{"formula": "SiO2(101) (α-cristobalite, 4.9 single silanols/nm²)", "case": "band of the bend of OH bonded to Si (the higher in wavenumber of 2 such; one mode per cell) at the reacting site after the step O-H* + Hf(OiPr)4 → O-Hf(OiPr)3* + iPrOH, cell area 1.6 nm²", "xc": "r2SCAN+rVV10", "remark": "not checked against measurements; the product may have lower forms", "infrared intensity per cell for polarization perpendicular to the surface [km/mol]": 17}
{"formula": "gaseous SiMe3(nPr)", "case": "name: trimethyl(propyl)silane", "xc": "binary-encounter-Bethe (BEB) theory on G0W0 levels//ωB97X-D3(BJ)", "remark": "not checked against measurements", "incident electron energy at maximum ionization cross section [eV]": 70}
{"formula": "Si-O bond breaking by NH3(aq) in SiO2 modeled as a SiF3-OSiH3 cluster", "case": "3 additional explicit water molecules, 1 M etchant, associative mechanism", "xc": "r2SCAN-D4/SMD//B3LYP-D4", "remark": "this method missed its lab check; the change with temperature is unreliable; another of the molecules may react from a side branch more easily", "log10 of the per-bond transition state theory rate in s⁻¹ at 80 °C in 1 M etchant": 6.3}
{"formula": "one Nb atom on free-standing monolayer 1H-MoSe2 with O in place of one Se of the upper face", "xc": "r2SCAN+rVV10", "remark": "this method missed its lab check; at its deepest site the atom has taken the place of one Mo, which it pushed off; a lower state that displaces an atom of the sheet isn't counted", "Eb at the lowest-energy site, relative to the free atom (positive = bound) [eV]": 3.73, "E_f at the lowest-energy site (μ_Nb = bulk Nb) [eV]": 3.04, "energy at the most stable site relative to an adatom on the pristine sheet [eV]": -1.53}
{"formula": "amorphous InGaZnO_x (In/Ga/Zn molar ratio 1/1/2)", "case": "O atom (bonded to 1 Ga and 3 Zn; 3.41 Å from the defect) at interstitial H (charge -1; as a hydroxyl; nearest metals Zn at 2.5 Å, Ga at 2.5 Å, Zn at 2.6 Å, Ga at 2.7 Å and Zn at 2.8 Å)", "xc": "HSE06 on r2SCAN geometries", "remark": "such values missed their lab check; a learned potential made the glass; metals trap two of the electrons, and in HSE06 such forms are almost never as stable as charge +1; includes a lasting rearrangement of the glass", "¹⁷O C_Q [MHz]": 3.10}
{"formula": "the reaction CH3CH(CH2)CH3* → CH3C(CH2)CH3* + H* on Al/Cu-terminated θ-CuAl2(101)", "xc": "optB88-vdW//rev-vdW-DF2", "remark": "not checked against measurements", "reaction energy E_rxn, non-interacting separate adsorbates [eV]": 0.56}
{"formula": "BN", "sg": "F-43m", "case": "Si on B's site next to a vacancy of B, charge +1, Cs symmetry", "xc": "RPBE at r2SCAN's lattice", "remark": "the ground state's spin is unsure", "average distance between the defect Si atom and 4 neighboring N atoms [Å]": 1.688}
{"formula": "Al(CH3)3 on the (111) face of rhodium precovered by N,N′-dimethylacetamidinate at 2.5 per nm²", "case": "1.57 nm² cell, Me-amd: N,N'-dimethylacetamidinate", "xc": "r2SCAN+rVV10//rev-vdW-DF2", "remark": "the same calculation in rev-vdW-DF2 missed its lab check on clean surfaces; an adsorbed state may be short-lived; the slab's lower magnetic state isn't used", "Ead (negative = bound) [eV]": -2.04}